A random alloy of Ba0.312Sr2.688GeO (space group Pnma) was studied in r2SCAN+rVV10, where its formation energy equals -1.62 eV/atom.
Within r2SCAN+rVV10, a random alloy of Hf0.1Ti0.9S3 (space group P21/m) is found to have a formation energy of -1.18 eV/atom.
Within DFT (r2SCAN), orthorhombic lanthanum tantalate is found to have a formation energy of -3.52 eV/atom.
Within DFT (r2SCAN), a random alloy of CaRu0.25Rh0.75O3 (space group Pnma) is found to have a formation energy of -1.96 eV/atom.
A random alloy of Sn0.5La0.5Te (space group Fm-3m) was studied in r2SCAN+rVV10 (remark: The cell didn't keep the structure that is given, since its atoms moved up to 2.1 Å from their sites and it was strained by 4%, so its values are those of a distorted form), where its formation energy equals -1.04 eV/atom.
A random alloy of Sr2V0.75Fe0.25O4 (space group I4/mmm) was studied in r2SCAN+U (remark: One of its two starts of the spins gave no result, and may have been far lower, so its energies are only upper limits), where its formation energy equals -2.92 eV/atom.
SrIrO4 (space group Pbcm) was studied in DFT (r2SCAN), where its formation energy equals -1.62 eV/atom.
A random alloy of Mo(Se0.75Te0.25)2 (space group P63/mmc) was studied in r2SCAN+rVV10, where its formation energy equals -0.63 eV/atom.
Within DFT (r2SCAN), Ba3Y2Cu2PtO10 (space group C2/m) is found to have a formation energy of -2.41 eV/atom.
IrPtBi4 (space group P2/m) was studied in r2SCAN+rVV10, where its formation energy equals -0.06 eV/atom.
brownmillerite Sr2In2O5 (space group Ima2) was studied in DFT (r2SCAN), where its formation energy equals -2.36 eV/atom.
Within r2SCAN+rVV10, ZrHSCl (space group R3m) is found to have a formation energy of -1.58 eV/atom.
A random alloy of Al0.633B0.367N (space group P63mc) was studied in DFT (r2SCAN), where its formation energy equals -1.27 eV/atom.
Within DFT (r2SCAN), PtCuSn2 (space group P-3m1) is found to have a formation energy of -0.32 eV/atom.
Within DFT (r2SCAN), a random alloy of Hf0.75Cr0.25N (space group Fm-3m) is found to have a formation energy of -1.57 eV/atom.
Within DFT (r2SCAN), Na2ZrSe3 (space group C2/m) is found to have a formation energy of -1.55 eV/atom.
titanium trialuminide (TiAl3) (space group I4/mmm) was studied in DFT (r2SCAN), where its formation energy equals -0.44 eV/atom. Experiment gives TiAl3 (DO22, I4/mmm) a formation enthalpy of -146.4 kJ/mol, or -0.3793 eV/atom (298 K).
CaCu5-type SrPt5 was studied in DFT (r2SCAN), where its formation energy equals -0.60 eV/atom.
Within r2SCAN+rVV10, a random alloy of Hg0.879Pb0.121Te (space group F-43m) (remark: The cell didn't keep the structure that is given, since its atoms moved up to 1.2 Å from their sites and it was strained by 5%, so its values are those of a distorted form; The semilocal gap was 0.21 eV narrower at other k-points than at the end members' valleys, so the gap is too wide by about that) is found to have a formation energy of -0.16 eV/atom.
Within r2SCAN+rVV10, Sb2OSe2 (space group C2/m) is found to have a formation energy of -0.67 eV/atom.
Within DFT (r2SCAN), a random alloy of Mn0.25Y0.75CoGe (space group Pnma) (remark: One of its two starts of the spins gave no result, and may have been far lower, so its energies are only upper limits) is found to have a formation energy of -0.49 eV/atom.
vacancy-ordered double perovskite cesium hexabromoplatinate was studied in r2SCAN+rVV10, where its formation energy equals -1.24 eV/atom.
RbIn2PaBr8 (space group P2/m) was studied in r2SCAN+rVV10, where its formation energy equals -1.34 eV/atom.
A random alloy of BiV0.75As0.25O4 (space group I41/a) was studied in DFT (r2SCAN), where its formation energy equals -1.95 eV/atom.